Calculated properties

Within HSE06, tetragonal Mn₂GaGe (I4mm) is found to have a theoretical band gap of 0.00 eV.
Within HSE06, MgSnHg2S4 (I-42m) is found to have a theoretical band gap of 1.17 eV.